DFT results

Within AM05, CsKRb2Ca4As4 in I4mm (remark: doubtful: it includes the strain energy of another functional's geometry) is found to have a CsRbCa2As2–KRbCa2As2 mixing energy (P4mm endmembers as reference) of 1.037 meV atom⁻¹.